* CaMgSn₂O₆ [Imm2]: DFT-LDA mean electron mass 0.31 electron masses
* ordered Ba₀.₂Sr₀.₂Ca₀.₆O [Cm]: r2SCAN+D3(BJ) mean electron mass 0.56 electron masses
* Al5P4Sb [I-4]: DFT (PBEsol) (remark: doubtful) mean electron mass 0.32 electron masses
* InGaAlPTe3 [Cm]: HSE06 hybrid DFT (remark: doubtful) mean electron mass 0.17 electron masses
* WMo₂S₅Te [Cm]: SCAN+rVV10 mean electron mass 0.62 electron masses
* LiCu3TiSe4 [P-43m]: WC mean electron mass 1.34 electron masses
* ordered GaAs₀.₂₅P₀.₂₅Sb₀.₅ [I-4]: DFT-LDA mean electron mass 0.03 electron masses
* AgHg₂ScSe₄ [I-42m]: DFT (PBEsol) mean electron mass 0.16 electron masses
* ordered CdGe₀.₅Si₀.₅P₂ [I-4]: r2SCAN meta-GGA mean electron mass 0.26 electron masses
* ordered Ba₀.₅Sr₀.₂₅Ca₀.₂₅S [Cmmm]: r2SCAN meta-GGA (remark: doubtful) mean electron mass 0.44 electron masses
* Ag₂SiS₃ [Cc]: MS0 mean electron mass 0.23 electron masses
* YGaSe₃ [P3m1]: DFT-LDA (remark: doubtful: the gap is so narrow that the bands may be inverted) mean electron mass 0.15 electron masses